Within ωB97M-V/SMD//B3LYP-D4, the TS3 structure on the aqueous-phase pathway for Si–Ge scission of SiH(GeH3)2-GeH3 (a molecular model of SiGe) by the NH2O⁻ anion (3 further explicit waters, etchant at 1 mol/L, associative path; at this point: H transfer) is found to have an IAO partial charge of the central Si of 0.73 e and an IAO charge on the leaving Ge of -0.03 e.
Within ωB97M-V/SMD//B3LYP-D4, the second intermediate in the aqueous cleavage of the Si-Ge bond of Si(GeH3)2(OH)-GeH3 (a cluster model of SiGe) by OH⁻ with N(CH3)4⁺ (3 further explicit waters, etchant at 1 mol/L, its parts already together, associative path; at this point: with the bond broken and a new group on the center) is found to have an IAO partial charge of the central Si of 1.13 e and an IAO charge on the leaving Ge of -0.39 e.
the third transition state in the aqueous cleavage of the Si-Si bond of SiH3-SiH3 (a cluster model of silicon) by NH3 (3 further explicit waters, etchant at 1 mol/L, direct path with no adduct; at this point: 2 H transfers) was studied in ωB97M-V/SMD//B3LYP-D4, where its IAO partial charge of the central Si equals 0.97 e and its IAO charge on the leaving Si equals -0.09 e.
the third transition state in the aqueous cleavage of the Si-P bond of SiH2(OH)-PH2 (a cluster model of phosphorus-doped silicon) by F⁻ with NH4⁺ (3 further explicit waters, etchant at 1 mol/L, its parts already together, associative path; at this point: H transfer) was studied in ωB97M-V/SMD//B3LYP-D4, where its IAO partial charge of the central Si equals 1.44 e and its IAO charge on the leaving P equals -0.51 e.
the second intermediate in the aqueous cleavage of the Si-Si bond of Si(NH2)3-SiH3 (a cluster model of silicon-rich nitride) by OH⁻ (3 further explicit waters, etchant at 1 mol/L, associative path; at this point: with the bond broken and a new group on the center) was studied in ωB97M-V/SMD//B3LYP-D4, where its IAO partial charge of the central Si equals 1.79 e, its IAO charge on the leaving Si equals -0.28 e and its bond order (Wiberg) of the new Si–O linkage equals 0.74.